Computed values

polar o-phase (Pca21) HfO2 (101) film with 8 layers of metal ions and vacuum on both sides, c as the polar axis, H⁺ adsorbed on the negative surface and O exchanged for N on the positive surface, 1 of each per cell of area 36 Å²; r2SCAN+rVV10 (remark: not checked against measurements); mean metal–ligand bond distance ⟨d⟩ in metal layer 1 numbered from the positive polar face 2.046 Å; mean metal–ligand bond distance ⟨d⟩ in metal layer 2 numbered from the positive polar face 2.122 Å; mean metal–ligand bond distance ⟨d⟩ in metal layer 3 numbered from the positive polar face 2.142 Å; mean metal–ligand bond distance ⟨d⟩ in metal layer 4 numbered from the positive polar face 2.130 Å; mean metal–ligand bond distance ⟨d⟩ in metal layer 5 numbered from the positive polar face 2.130 Å; mean metal–ligand bond distance ⟨d⟩ in metal layer 6 numbered from the positive polar face 2.130 Å